DFT results

| crystal | symmetry | case | functional | remark | lowest zone-centre optic mode frequency (negative when imaginary) [1/cm] |
|---|---|---|---|---|---|
| MoSSe | P-6m2 | at 3 GPa | GFN1-xTB (tight binding) | doubtful: it relaxed to a cell whose proportions differ from the given one's by over 8% | 28.35 |
| orthorhombic ordered Ba0.5Ca0.5HfO3 | Pmm2 | - | SevenNet-l3i5 (machine-learned potential) | - | -109.0 |